rev-vdW-DF2//r2SCAN+rVV10 run on amorphous HfO2 with 6.7 OH per nm², reaction O-H* + ZrCl4 → O-ZrCl3* + HCl (first ligand exchange), 1.19 nm² cell (remark: not checked against measurements; one patch of a glass that a learned potential made) finished: ΔE_ads before reaction (negative if bound) = -2.30 eV, reaction energy ΔE, separated reactants → separated products = -1.19 eV, reaction energy for the lowest-energy site found, between separated reactants and separated products = -1.22 eV, reaction energy from separated reactants to adsorbed products, before desorption = -1.19 eV, energy cost of desorbing the gaseous product from the surface = 0.00 eV
PBE0-D3(BJ)//ωB97X-D3(BJ) run on gaseous RuO(C2H5)Cp(CO) (remark: the singlet is spin-contaminated, so the true gap may be twice this) finished: spin-state splitting (singlet minus triplet) = 10.4 kJ mol⁻¹
harmonic transition-state theory on rev-vdW-DF2 run on reaction Sc(CH3NC(CH3)NCH2)Cp2* → ScCp2* + CH3NC(CH3)NCH2* on Al/Sc-terminated Al3Sc(111) (remark: this method missed its lab check on barriers; the barrier may be far too high, as the path may not begin at the reactant's lowest pose) finished: log10 of the rate constant of the forward reaction in s⁻¹ at 200 °C = 6.4, log10 of the rate constant of the forward reaction in s⁻¹ at 300 °C = 7.2, log10 of the rate constant of the forward reaction in s⁻¹ at 400 °C = 7.8, log10 of the reverse rate constant in s⁻¹ at 300 °C, per site at unit coverages = 3.0
LAK on r2SCAN geometries run on amorphous 5:1:3 indium-gallium-zinc oxide, O atom (bonded to 2 In and 1 Ga; 2.67 Å from the defect) at an O vacancy holding two H (charge +2; as one H on metal and a hydroxyl; the missing O was bonded to 3 In and 1 Ga; nearest metals Ga at 1.8 Å, In at 2.3 Å, In at 2.3 Å, In at 2.3 Å and In at 3.5 Å) (remark: such values missed their lab check; a learned potential made the glass) finished: ¹⁷O quadrupolar coupling constant C_Q = 4.68 MHz